Computed values

[HSE06] As2BaMg6Si2 in I4/mmm: theoretical minimum vertical gap between the valence and conduction bands = 0.95 eV